| formula | symmetry | functional | volume [Å³/atom] |
|---|---|---|---|
| La12Co6Ge | No. 204 | DFT (r2SCAN) | 27 |
| RbTl2Ni2F7 | I4/mmm | r2SCAN+U | 15 |
| Co2ZnGa2 | No. 127 | DFT (r2SCAN) | 13 |
| Mg3NiRu2Sn3 | P-62m | DFT (r2SCAN) | 17 |
| Y3Zn2Ga7 | No. 65 | DFT (r2SCAN) | 19 |
| Na3Mn2ThSe6 | No. 12 | DFT (r2SCAN) | 24 |
| Tb2Nb3Ge4 | No. 62 | DFT (r2SCAN) | 19 |
| C2H4N5NaO6 | No. 15 | r2SCAN+rVV10 | 11 |
| ScCoRuIn | No. 216 | DFT (r2SCAN) | 16 |
| Cs2CuU3O12 | No. 166 | DFT (r2SCAN) | 17 |
| RbAcSeS | No. 160 | r2SCAN+rVV10 | 34 |
| Cs3CaGe2Br9 | No. 164 | r2SCAN+rVV10 | 34 |